Computed values

GaBAl10N12 [P1] by rVV10 (remark: doubtful: it includes the strain energy of another functional's geometry) -> mixing energy relative to GaAl5N6 and BAl5N6 in the Cm structure 16.09 meV/atom